{"formula": "CaPdIrO6", "sg": "P-31c", "xc": "r²SCAN", "∂Eg/∂p [meV/GPa]": -0.6, "computed derivative of the band gap with respect to ln V [eV]": 0.06, "computed direct band gap deformation potential ∂Eg,dir/∂ln V [eV]": -0.06, "logarithmic volume derivative of the magnetic moment": 0.18, "bulk modulus under hydrostatic loading [GPa]": 98.8}
{"formula": "SrB2F8", "sg": "P-3m1", "xc": "r²SCAN+rVV10", "∂Eg/∂p [meV/GPa]": 111, "computed derivative of the band gap with respect to ln V [eV]": -2.87, "computed direct band gap deformation potential ∂Eg,dir/∂ln V [eV]": -4.01, "bulk modulus under hydrostatic loading [GPa]": 25.8}
{"formula": "Ag2Te2O5", "sg": "Ima2", "xc": "r²SCAN+rVV10", "∂Eg/∂p [meV/GPa]": -15.0, "computed derivative of the band gap with respect to ln V [eV]": 0.71, "bulk modulus under hydrostatic loading [GPa]": 47.1}
{"formula": "KNiSe2O8", "sg": "P-1", "xc": "r²SCAN+U", "∂Eg/∂p [meV/GPa]": 27.3, "computed derivative of the band gap with respect to ln V [eV]": -0.73, "computed direct band gap deformation potential ∂Eg,dir/∂ln V [eV]": -0.68, "logarithmic volume derivative of the magnetic moment": 0.84, "bulk modulus under hydrostatic loading [GPa]": 26.7}
{"formula": "Zr3BaO4F6", "sg": "Fm-3m", "xc": "r²SCAN", "∂Eg/∂p [meV/GPa]": 22.8, "computed derivative of the band gap with respect to ln V [eV]": -3.81, "computed direct band gap deformation potential ∂Eg,dir/∂ln V [eV]": -3.95, "bulk modulus under hydrostatic loading [GPa]": 167}
{"formula": "WMoSeS3", "sg": "P-6m2", "xc": "r²SCAN+rVV10", "∂Eg/∂p [meV/GPa]": -27.8, "computed derivative of the band gap with respect to ln V [eV]": 1.13, "computed direct band gap deformation potential ∂Eg,dir/∂ln V [eV]": -1.63, "bulk modulus under hydrostatic loading [GPa]": 40.5}
{"formula": "Cd(C2H6OS)2(SCN)2", "sg": "P-1", "xc": "r²SCAN+rVV10", "∂Eg/∂p [meV/GPa]": -3.9, "computed derivative of the band gap with respect to ln V [eV]": 0.06, "computed direct band gap deformation potential ∂Eg,dir/∂ln V [eV]": 0.07, "bulk modulus under hydrostatic loading [GPa]": 14.2}
{"formula": "phosphosiderite (FePO4·2H2O)", "xc": "r²SCAN+U", "∂Eg/∂p [meV/GPa]": 37.6, "computed derivative of the band gap with respect to ln V [eV]": -2.43, "computed direct band gap deformation potential ∂Eg,dir/∂ln V [eV]": -2.48, "logarithmic volume derivative of the magnetic moment": 0.00, "bulk modulus under hydrostatic loading [GPa]": 64.6}